Simulation summary

optB88-vdW//rev-vdW-DF2 run on the reaction Ta(N(CH3)2)5* → Ta(N(CH3)2)4* + N(CH3)2* on Si-terminated TaSi2(10-12) (remark: this method puts whole depositions too far uphill) finished: reaction energy at infinite separation of the adsorbed species = -1.83 eV
harmonic transition-state theory on RPBE//rev-vdW-DF2 run on HCN* → CH* + N* on Co/Si-terminated CoSi2(110) finished: base-10 logarithm of the forward reaction rate constant in s⁻¹ at 200 °C = 1.5, base-10 logarithm of the forward reaction rate constant in s⁻¹ at 300 °C = 3.6, base-10 logarithm of the forward reaction rate constant in s⁻¹ at 400 °C = 5.0, log10 of the reverse rate coefficient in s⁻¹ per surface site at 300 °C, for unit coverages of the reacting species = 2.1, base-10 logarithm of the reactive sticking coefficient at 300 °C = -7.2
ωB97X-D3(BJ) run on gaseous WO2Cl2, name: dichlorodioxotungsten finished: centre-to-ligand W–O distance = 1.688 angstrom, centre-to-ligand W–Cl distance = 2.253 angstrom, angle Cl-W-Cl = 113 deg, angle Cl-W-O = 109 deg, angle O-W-O = 107 deg
RPBE ΔSCF on r2SCAN+rVV10 geometries run on bare Mo(110) surface, surface Mo atom (bonded to 10 Mo, and to Si of the adsorbate; level with the adsorbate-free surface's top heavy atom; one of 2 alike) beside reacted SiCl4 (split into ClSi (on Mo) and 3 × Cl (on Mo)), at a coverage of 0.89/nm² (remark: its lab check passed, but had no case like this; other products may be lower) finished: binding energy of the Mo 3d5/2 photoemission line (zero at the Fermi level, calibrated using one measured line) = 227.54 eV, ΔBE(Mo 3d5/2) vs. the substrate peak = -0.36 eV
dielectric-dependent range-separated hybrid r2SCAN run on V atom in place of Mo in an isolated MoS2 monolayer (2H polytype) with both in-plane lattice constants expanded by 2% (remark: such values missed their lab check) finished: (0/-) charge transition level above the VBM = 0.94 eV, (0/-) charge transition level below the CBM = 1.29 eV, vacuum-referenced (0/-1) charge transition level = -5.56 eV
DFT-r2SCAN run on amorphous oxide of In and Ga in the atomic ratio 3:1, O atom (bonded to 2 In and 1 Ga; 2.90 Å from the defect) at interstitial H (charge +1; as a hydroxyl; nearest metals Ga at 2.3 Å, In at 2.6 Å, In at 2.8 Å, In at 3.0 Å and In at 3.0 Å) (remark: not checked against measurements; a learned potential made the glass; without the cell's charged background, about 0.2 eV higher per unit of positive charge; with the core hole its sign may differ) finished: initial-state ΔBE(O 1s) vs. the O mean in the defect-free film = -0.05 eV, defect-induced initial-state shift in the O 1s binding energy of the same atom = 0.10 eV
PBEsol (partly with r2SCAN force constants) + T-matrix and Boltzmann transport run on zinc-blende AlAs (F-43m), Sb on Al's site, charge +2, no free-carrier scattering, 1e20 defects/cm³ (remark: the same calculation in r2SCAN missed its lab check on dopants that give free carriers; the defect's scattering is probably a little low; from a small supercell, whose images affect the defect strongly) finished: κ_lat at 300 K with the defect modeled as a pure force-constant perturbation = 49.1 W/m·K
PBE0-D3(BJ)//ωB97X-D3(BJ) run on gas-phase MoClI fragmenting into MoCl and atomic iodine (remark: not checked against measurements) finished: bond dissociation energy at 0 K = 2.66 eV
ωB97M-V//ωB97X-D3(BJ) run on the gas-phase reaction WCl5 + Si(CH3)(OSiH3)3 → W(CH3)Cl4 + SiCl(OSiH3)3, second reactant: a molecular model of a methyl; surface modeled: a low-k organosilicate (remark: not checked against measurements; strong spin-orbit coupling is left out) finished: ΔHr(T = 298 K) = -2.0 kJ mol⁻¹, Gibbs free energy change for the reaction at 100 °C and 1 bar = -14.0 kJ mol⁻¹, Gibbs free energy change for the reaction at 200 °C and 1 bar = -16.8 kJ mol⁻¹, Gibbs free energy change for the reaction at 300 °C and 1 bar = -19.5 kJ mol⁻¹, Gibbs free energy change for the reaction at 400 °C and 1 bar = -22.1 kJ mol⁻¹
LAK on r2SCAN geometries run on amorphous In-Ga-Zn-O (In:Ga:Zn = 1:1:4), In atom (bonded to 5 O; 2.64 Å from the defect) at interstitial H (charge -1; as a hydroxyl; nearest metals Ga at 2.5 Å, Zn at 2.6 Å, Zn at 2.6 Å, In at 2.6 Å and Zn at 2.7 Å) (remark: such values missed their lab check, which had only other elements; a learned potential made the glass; it may ionize in a larger cell; metals trap two of the electrons, and in HSE06 such forms are almost never as stable as charge +1) finished: C_Q(¹¹⁵In) = 172 MHz
DFT-HSE06 run on Pca2_1 ZrO2:Mo with 12.5% Mo and 6.25% charge-compensating vacancies, both on the cation sublattice, fully relaxed, one Zr26Mo4O64 special quasirandom structure (SQS), single-domain, x_1 along the long axis and x_3 along P, with P referenced to fluorite (remark: not checked against measurements; the polar phase is strongly distorted; uncertain, as one strain is very soft) finished: piezo coefficient d31 = -5.1 pm/V, piezo coefficient d32 = -4.4 pm/V, piezo coefficient d15 = -9.8 pm/V, piezo coefficient d24 = 10.2 pm/V
optB88-vdW//rev-vdW-DF2 run on reaction Co(iPr-dad)2* → Co(CH3CH(CH3)NCHCNCH(CH3)CH3)(iPr-dad)* + H* on Co/Si-terminated CoSi(100), iPr-dad: 1,4-diisopropyl-1,4-diazabutadiene (remark: the same calculation in rev-vdW-DF2 missed its lab check) finished: apparent activation barrier, referenced to the gas-phase reactant = -1.44 eV
RPBE run on Rh (Fm-3m), In migration by the vacancy mechanism, path: the lowest for long-range travel, on Rh's site, paired with a vacancy of Rh (remark: the same calculation in PBEsol missed its lab check) finished: pressure derivative of the migration barrier, dE_m/dP = 3.1 Å3, biaxial strain sensitivity of the activation energy for migration, (111) plane, tension positive, signed minimum over orientations = -87 meV/%, dE_m/dε for in-plane biaxial strain, (111) plane (ε > 0 in tension, max. over orientations) = -51 meV/%, lower limit over orientations of the slope of hopping barrier versus tensile strain, uniaxial loading along [100] = -126 meV/%, (∂Em/∂ε)_max over orientations, uniaxial stress along [100], tension positive = 50 meV/%
binary-encounter-Bethe (BEB) theory on Hartree-Fock orbitals with an ωB97M-V threshold run on gaseous WF(OH), name: fluoro(hydroxo)tungsten (remark: not checked against measurements; Hartree-Fock's electronic state may differ from DFT's; a ground state's spin is unsure) finished: electron-impact ionisation rate coefficient for Maxwellian electrons at kT = 2 eV = 4.6e-16 m³/s, electron-impact ionisation rate coefficient for Maxwellian electrons at kT = 3 eV = 2.7e-15 m³/s, electron-impact ionisation rate coefficient for Maxwellian electrons at kT = 5 eV = 1.3e-14 m³/s, electron-impact ionisation rate coefficient for Maxwellian electrons at kT = 10 eV = 5.7e-14 m³/s
optB88-vdW//r2SCAN+rVV10 run on pristine Ru(0001), reaction [C2H5O]* + HfI4 → I* + [C2H5O]HfI3 at a full inhibitor layer of ethanol (bound by EtOH → C2H5O* + ½ H2; 5.7 per nm²), less one molecule per cell,, in-plane cell area 1.57 nm² (remark: not checked against measurements; the separated products may be too high) finished: energy of the separated products relative to the separated reactants = -1.59 eV
r2SCAN + spin-orbit coupling run on BaAl2Si2 (Pnma), r2SCAN structure, axes b < a < c (remark: its Fermi surface is small, so slight doping could change this greatly) finished: ⟨vF⟩ = 3.74 ×10⁵ m/s